DFT results

| compound | space group | system | method | result |
|---|---|---|---|---|
| Ir2 Ru1(0001) slab | P-3m1, no. 164 | - | the study of adsorption in BEEF-vdW (on RPBE's structures) | BEEF-vdW ensemble uncertainty in the H adsorption energy 0.08 eV; BEEF-vdW ensemble uncertainty in the S adsorption energy 0.24 eV; BEEF-vdW error estimate for the adsorption energy of hydrogen relative to that of sulfur 0.23 eV |
| Mo2RuB2 | P4/mnc | (101) surface, slab: large | the study of adsorption in BEEF-vdW (on RPBE's structures) | BEEF-vdW ensemble uncertainty in the H adsorption energy 0.06 eV |
| molybdenum borosilicide T2 phase(001) slab | - | - | the study of adsorption in BEEF-vdW (on RPBE's structures) | BEEF-vdW ensemble uncertainty in the H adsorption energy 0.08 eV; Bayesian error estimate for the CO adsorption energy (BEEF-vdW) 0.15 eV; BEEF-vdW ensemble spread of the difference between the H* and CO* binding energies 0.12 eV |
| Mo1 Nb4 Si1 Sn2(110) slab | I4/mcm, no. 140 | - | the study of adsorption in BEEF-vdW (on RPBE's structures) | BEEF-vdW ensemble uncertainty in the H adsorption energy 0.07 eV |
| Rh1 Ru1 S4(010) slab | P2₁/c, no. 14 | - | the study of adsorption in BEEF-vdW (on RPBE's structures) | BEEF-vdW ensemble uncertainty in the H adsorption energy 0.10 eV; BEEF-vdW ensemble uncertainty in the S adsorption energy 0.08 eV; BEEF-vdW error estimate for the adsorption energy of hydrogen relative to that of sulfur 0.10 eV |
| ordered Hf₀.₅Ti₀.₅Ge₂(102) slab | Amm2, no. 38 | - | the study of adsorption in BEEF-vdW (on RPBE's structures) | BEEF-vdW ensemble uncertainty in the H adsorption energy 0.12 eV |
| Ag4 In3 Li2(100) slab | C2/m, no. 12 | - | the study of adsorption in BEEF-vdW (on RPBE's structures) | BEEF-vdW ensemble uncertainty in the H adsorption energy 0.13 eV; BEEF-vdW ensemble uncertainty in the Cl adsorption energy 0.19 eV; BEEF-vdW error estimate for the adsorption energy of hydrogen relative to that of chlorine 0.13 eV |
| Ti2CuSb3 | P-4m2 | (110) surface | the study of adsorption in BEEF-vdW (on RPBE's structures) | BEEF-vdW ensemble uncertainty in the H adsorption energy 0.09 eV |
| TiW3 | Fm-3m | (110) surface | the study of adsorption in BEEF-vdW (on RPBE's structures) | BEEF-vdW ensemble uncertainty in the H adsorption energy 0.05 eV |
| B4 Hf1 Ta1(10-12) slab | P6/mmm, no. 191 | - | the study of adsorption in BEEF-vdW (on RPBE's structures) | BEEF-vdW ensemble uncertainty in the H adsorption energy 0.07 eV |
| Mg₂Pb (magnesium plumbide) | Pnma, no. 62 | (210)-oriented surface | the study of adsorption in BEEF-vdW (on RPBE's structures) | BEEF-vdW ensemble uncertainty in the H adsorption energy 0.20 eV; Bayesian error estimate for the CO adsorption energy (BEEF-vdW) 0.13 eV; BEEF-vdW ensemble spread of the difference between the H* and CO* binding energies 0.15 eV |
| Fe1 Ga1 Mn4(001) slab | C2/m, no. 12 | - | the study of adsorption in BEEF-vdW (on RPBE's structures) | BEEF-vdW ensemble uncertainty in the H adsorption energy 0.07 eV; Bayesian error estimate for the CH₃ adsorption energy (BEEF-vdW) 0.18 eV; BEEF-vdW ensemble spread of the difference between the H* and CH₃* binding energies 0.16 eV |
| Hf3 O1 Zr1(4-2-23) slab | R-3, no. 148 | slab: large | the study of adsorption in BEEF-vdW (on RPBE's structures) | BEEF-vdW ensemble uncertainty in the H adsorption energy 0.07 eV |
| Bi2 Se1(0001) slab | P-3m1, no. 164 | - | the study of adsorption in BEEF-vdW (on RPBE's structures) | BEEF-vdW ensemble uncertainty in the H adsorption energy 0.16 eV |
| MgZnSn | F-43m | (110) surface | the study of adsorption in BEEF-vdW (on RPBE's structures) | BEEF-vdW ensemble uncertainty in the H adsorption energy 0.07 eV; Bayesian error estimate for the CO adsorption energy (BEEF-vdW) 0.11 eV; BEEF-vdW ensemble spread of the difference between the H* and CO* binding energies 0.09 eV |
| Cd1 Ni4 O8(01-12) slab | R-3m, no. 166 | - | the study of adsorption in BEEF-vdW (on RPBE's structures) | BEEF-vdW ensemble uncertainty in the H adsorption energy 0.15 eV; BEEF-vdW ensemble uncertainty in the O adsorption energy 0.12 eV; BEEF-vdW error estimate for the adsorption energy of hydrogen relative to that of oxygen 0.24 eV |
| L12 FePd₃(111) slab | - | - | the study of adsorption in BEEF-vdW (on RPBE's structures) | BEEF-vdW ensemble uncertainty in the H adsorption energy 0.10 eV; BEEF-vdW ensemble uncertainty in the O adsorption energy 0.22 eV; BEEF-vdW error estimate for the adsorption energy of hydrogen relative to that of oxygen 0.22 eV |
| AlB2-type hafnium diboride(10-11) slab | - | - | the study of adsorption in BEEF-vdW (on RPBE's structures) | BEEF-vdW ensemble uncertainty in the H adsorption energy 0.07 eV |
| L12 trinickel silicide(111) slab | - | - | the study of adsorption in BEEF-vdW (on RPBE's structures) | BEEF-vdW ensemble uncertainty in the H adsorption energy 0.09 eV; BEEF-vdW ensemble uncertainty in the S adsorption energy 0.18 eV; BEEF-vdW error estimate for the adsorption energy of hydrogen relative to that of sulfur 0.11 eV |
| C5 Hf1 Zr5(131) slab | Cm, no. 8 | slab: large | the study of adsorption in BEEF-vdW (on RPBE's structures) | BEEF-vdW ensemble uncertainty in the H adsorption energy 0.13 eV |
| Ga8 Ni6 Zn1(11-23) slab | R-3, no. 148 | - | the study of adsorption in BEEF-vdW (on RPBE's structures) | BEEF-vdW ensemble uncertainty in the H adsorption energy 0.10 eV; Bayesian error estimate for the CO adsorption energy (BEEF-vdW) 0.11 eV; BEEF-vdW ensemble spread of the difference between the H* and CO* binding energies 0.07 eV |
| Cu2 Se3 Si1(100) slab | Imm2, no. 44 | - | the study of adsorption in BEEF-vdW (on RPBE's structures) | BEEF-vdW ensemble uncertainty in the H adsorption energy 0.23 eV |
| B1 N3 Zr4(100) slab | Pm-3m, no. 221 | - | the study of adsorption in BEEF-vdW (on RPBE's structures) | BEEF-vdW ensemble uncertainty in the H adsorption energy 0.07 eV; Bayesian error estimate for the OH adsorption energy (BEEF-vdW) 0.30 eV; BEEF-vdW ensemble spread of the difference between the H* and OH* binding energies 0.29 eV |
| Al2 C2 Ti1 V3(0001) slab | P3m1, no. 156 | - | the study of adsorption in BEEF-vdW (on RPBE's structures) | BEEF-vdW ensemble uncertainty in the H adsorption energy 0.08 eV; Bayesian error estimate for the OH adsorption energy (BEEF-vdW) 0.30 eV; BEEF-vdW ensemble spread of the difference between the H* and OH* binding energies 0.23 eV |